Computed values

Formula, Symmetry, System, Theory, Remark, Formation enthalpy [eV]
Ba3InSe4Cl, I4/mcm, "neutral V_Cl defect, vs. pure elements, 36 atoms/cell", r²SCAN, -, 4.57
SnGe, R3m, "neutral Ge vacancy (site 1 of 4), 32-atom cell, Sn-rich", rSCAN, doubtful: it includes the strain energy of another functional's geometry, 1.88